Calculated properties

We ran GW (G0W0@PBE) on AlBN2 [#160] (+2% biaxial strain in the (0001) plane) and found that its calculated band gap Eg is 4.68 eV.
We ran DFT (PBEsol) on Ni6PtFe [#123] (+3.38% shear strain between [100] and [001]) and found that its calculated band gap Eg is 0.00 eV.
We ran rSCAN on SrZrO3 [Pnma] (-3% uniaxial strain along [010], other dimensions held) and found that its calculated band gap Eg is 4.32 eV.
We ran DFT (PBE) on Ru3WO8 [#148] and found that its calculated band gap Eg is 0.00 eV.